{"compound": "BeGeAs2", "space_group": "R3m", "system": "B substituting for Be, 1 in 7", "method": "RPBE+D3", "remark": "doubtful: it includes the strain energy of another functional's geometry", "substitution energy [eV]": 1.16}
{"compound": "ordered Ta0.8Nb0.2C", "space_group": "C2/m, monoclinic", "system": "W_{Ta} (site 2 of 2), 1-in-12 replacement", "method": "DFT (PBEsol)", "substitution energy [eV]": 1.68}
{"compound": "YScSi2O7", "space_group": "C2, monoclinic", "system": "Sb_{Si}, 1-in-6 replacement", "method": "DFT (PBEsol)", "substitution energy [eV]": 6.53}
{"compound": "LaLuF6", "space_group": "P2/m, monoclinic", "system": "Hf_{La}, 1-in-4 replacement", "method": "MACE-MPA-0 (machine-learned potential)", "substitution energy [eV]": 1.39}